Simulation summary

* monoclinic hafnium oxide in P21/c, As(O) defect, on the O site with 4 Hf neighbours at a mean 2.20 Å, net spin 0 μB at charge +3 and 1 μB at charge +2, in a metastable form at charge +2: HISS (remark: it has rearranged away from the named sites; one charge is never the lowest (negative U); from an extrapolated curve; such barriers missed their lab check, and real ones can be far lower) classical capture barrier from the configuration-coordinate curves (electron capture at charge +3) 0.08 eV